{"compound": "IrYO₄ (100)", "space_group": "P2₁/c", "method": "r2SCAN+rVV10", "semilocal electron affinity [eV]": 4.43, "semilocal ionisation energy [eV]": 4.58}
{"compound": "cubic boron phosphide (110)", "method": "r2SCAN+rVV10", "semilocal electron affinity [eV]": 4.33, "semilocal ionisation energy [eV]": 5.70}
{"compound": "AlNi₄Mg₁₂Ca₂LiO₂₀ (010)", "space_group": "Cm", "method": "r2SCAN+U+rVV10", "remark": "from the mean of two faces 0.8 eV apart", "semilocal electron affinity [eV]": 1.33, "semilocal ionisation energy [eV]": 4.91}
{"compound": "Cd5(SH)2S3BrCl", "space_group": "Cmc21", "system": "(010) surface", "method": "r2SCAN+rVV10", "semilocal electron affinity [eV]": 4.15, "semilocal ionisation energy [eV]": 6.38}
{"compound": "Sn₉PbO₂₀ (100)", "space_group": "Cmmm", "method": "r2SCAN+rVV10", "semilocal electron affinity [eV]": 6.74, "semilocal ionisation energy [eV]": 8.08}
{"compound": "Ba3PO2N2H", "space_group": "Pnma", "system": "(011) surface", "method": "r2SCAN meta-GGA", "semilocal electron affinity [eV]": -0.42, "semilocal ionisation energy [eV]": 2.60}
{"compound": "Gd2MgZrO6", "space_group": "R3", "system": "(11-20) surface", "method": "r2SCAN meta-GGA", "remark": "about 0.4 eV less on a face of like energy", "semilocal electron affinity [eV]": 1.68, "semilocal ionisation energy [eV]": 6.52}
{"compound": "K2Ba3Hf2O5ClF5", "space_group": "P4/nmm", "system": "(001) surface", "method": "r2SCAN+rVV10", "semilocal electron affinity [eV]": 3.70, "semilocal ionisation energy [eV]": 7.32}
{"compound": "Au₂BeO₄ (113)", "space_group": "Fddd", "method": "r2SCAN+rVV10", "semilocal electron affinity [eV]": 5.60, "semilocal ionisation energy [eV]": 6.48}
{"compound": "TaErCa₂O₆ (001)", "space_group": "P2₁/c", "method": "r2SCAN meta-GGA", "remark": "from the mean of two faces 1.2 eV apart; about 1.1 eV more on a face of like energy; 4f levels left out", "semilocal electron affinity [eV]": 1.05, "semilocal ionisation energy [eV]": 5.70}
{"compound": "AlGa₂N₃ (010)", "space_group": "Imm2", "method": "r2SCAN meta-GGA", "semilocal electron affinity [eV]": 3.27, "semilocal ionisation energy [eV]": 6.23}
{"compound": "Li₂KRbO₂ (010)", "space_group": "Pcca", "method": "r2SCAN+rVV10", "semilocal electron affinity [eV]": -1.63, "semilocal ionisation energy [eV]": 1.60}
{"compound": "AlSr₃O₄F (010)", "space_group": "Pnma", "method": "r2SCAN+rVV10", "remark": "about 0.4 eV more on a face of like energy", "semilocal electron affinity [eV]": -1.50, "semilocal ionisation energy [eV]": 3.50}
{"compound": "Al₂Be₂CsSbTe₄ (001)", "space_group": "P4̄2₁m", "method": "r2SCAN+rVV10", "semilocal electron affinity [eV]": -0.48, "semilocal ionisation energy [eV]": 1.10}
{"compound": "GaZnIO₆ (101̄0)", "space_group": "P321", "method": "r2SCAN+rVV10", "remark": "about 1.3 eV less on a face of like energy; a learned potential puts a cut that couldn't be used 0.24 J/m² lower", "semilocal electron affinity [eV]": 7.15, "semilocal ionisation energy [eV]": 8.92}
{"compound": "GeAs₂O₇ (1̄41)", "space_group": "P1̄", "method": "r2SCAN+rVV10", "semilocal electron affinity [eV]": 6.70, "semilocal ionisation energy [eV]": 10.22}
{"compound": "DyO₄N (100)", "space_group": "Aem2", "method": "r2SCAN+rVV10", "remark": "4f levels left out", "semilocal electron affinity [eV]": 5.03, "semilocal ionisation energy [eV]": 8.30}
{"compound": "Cu2B2SeS3", "space_group": "C2", "system": "(11-1) surface", "method": "r2SCAN+rVV10", "semilocal electron affinity [eV]": 3.44, "semilocal ionisation energy [eV]": 5.19}
{"compound": "Mg₉Zn₂O₁₁HF (001)", "space_group": "P2₁/m", "method": "r2SCAN+rVV10", "semilocal electron affinity [eV]": 0.57, "semilocal ionisation energy [eV]": 4.66}
{"compound": "BeSrBa₂O₄ (0001)", "space_group": "P3̄c1", "method": "r2SCAN+rVV10", "semilocal electron affinity [eV]": 0.19, "semilocal ionisation energy [eV]": 3.57}
{"compound": "V₅CrF₂₄ (010)", "space_group": "P2", "method": "r2SCAN+rVV10", "remark": "from the mean of two faces 0.6 eV apart", "semilocal electron affinity [eV]": 7.04, "semilocal ionisation energy [eV]": 7.50}
{"compound": "TiGd₂O₅ (310)", "space_group": "C2/c", "method": "r2SCAN meta-GGA", "remark": "the crystal distorts in a learned potential", "semilocal electron affinity [eV]": 2.65, "semilocal ionisation energy [eV]": 6.02}
{"compound": "HgAg₂GeSe₃S (112̄)", "space_group": "Cm", "method": "r2SCAN+rVV10", "remark": "a learned potential puts a cut that couldn't be used 0.07 J/m² lower", "semilocal electron affinity [eV]": 5.21, "semilocal ionisation energy [eV]": 5.49}
{"compound": "Al₃CsSb₂Te₂ (001)", "space_group": "P4₂/mmc", "method": "r2SCAN+rVV10", "semilocal electron affinity [eV]": 0.30, "semilocal ionisation energy [eV]": 1.69}